vdW-DF3-opt1 run on SrPbBaBN₃ in I4/mmm (remark: doubtful: the gap is so narrow that the bands may be crossed or inverted) finished: theoretical Eg = 0.12 eV
HSE06 run on Ca5Mg in P4/mmm, (110) surface, 8.4 Å film finished: theoretical Eg = 0.00 eV